DFT results

compound & space group & case & functional & remark & γ$_{surf}$ [J m⁻²] \\
\hline
tetragonal Ag$_4$Zr(110) surface & No. 87 & d$_{slab}$ = 18.5 Å & HSE06 & doubtful: it includes the strain energy of another functional's geometry & 1.17 \\